DFT results

Crystal  Space group  System  Method  Remark  Result
hydroxylated monoclinic ZrO2(-111), with 4.5 bridging OH per nm²  -  tricarbonyl(trimethylenemethane)ruthenium adsorbed on a full inhibitor layer of butanal (bound by butanal + H* → C4H9O*; 3.0 per nm²), less one molecule per cell,, 1.33 nm² cell, gas at 10 Pa  transition-state theory on HSE06-D3(BJ)//r²SCAN+rVV10  not checked against measurements; with estimated vibrations  log10 of the fractional coverage of physisorbed or chemisorbed intact molecules in equilibrium with the gas at 250 °C, not counting reactions -4.6
adsorbate-free (111) surface of CoSi₂ with Si/Co/Si as its top three atomic layers  -  reacted O2 (split into 2 × O (on Si)), coverage 0.91 per nm²  r²SCAN on r²SCAN+rVV10 geometries  other products may be lower  work function with the adsorbate present 4.94 eV
ZnTe  -  Cuᵢ, with the pure elements as reservoirs  r²SCAN+rVV10 with HSE06 band edges  a lower state may be missing; not checked against measurements  midgap formation energy 1.58 eV; thermodynamically stable charge state at EF = E_VBM + Eg/2 1 e
Ta₂N  P3̄1m, no. 162  vacancy-assisted Ti migration, on Ta's site, paired with a vacancy of Ta  RPBE on r²SCAN geometries  not checked against measurements; activation energies built on it missed their lab check  in-plane migration barrier, (001) plane 3.38 eV; upper limit on the migration energy for diffusion in all three dimensions 3.99 eV; highest saddle-point energy for solute jumps, relative to the most stable solute–vacancy pair 3.33 eV
W  Pm-3n  Co migration by the vacancy mechanism, on W's site, paired with a vacancy of W  optB86b-vdW on r²SCAN geometries  -  Co magnetic moment at the saddle point 0.0 μ_B
SrH + H⁺ + 2e⁻ channel in the electron ionization of gas-phase SrH₂  -  -  ωB97M-V//ωB97X-D3(BJ)  not checked against measurements  thermochemical threshold at 0 K 15.97 eV
hydroxyl-terminated α-Al₂O₃(0001) at a bridging OH coverage of 15.3 nm⁻²  -  O atom (in C2H7OSi; bonded to H and Si; accepting an H bond from O, donating an H bond to O) of the adsorbed product of the step O-SiMe2(NMe2)* + H2O → O-SiMe2(OH)* + HNMe2 (earlier: SiMe2(NMe2)2 binds at O-H and loses NMe2 as HNMe2), coverage 0.73 per nm²  r²SCAN ΔSCF on r²SCAN+rVV10 geometries  not checked against measurements; the product may have lower forms  O 1s core-level shift with respect to O bound to 2 H atoms in gaseous H₂O -3.79 eV; initial-state component of the O 1s binding energy shift with respect to O coordinated by 2 H atoms in gaseous H₂O -1.29 eV; screening term in ΔEB(O 1s) relative to O bound to 2 H in H₂O(g) -2.50 eV
O vacancy holding two H in amorphous Ga-Zn oxide (Ga:Zn = 5:1)  -  -  DD-PBE0  a learned potential made the glass; not checked against measurements  SD of the (+2/0) CTL over sites 0.25 eV; σ of ε(+2/0) over sites, after any downhill hop at each charge 0.30 eV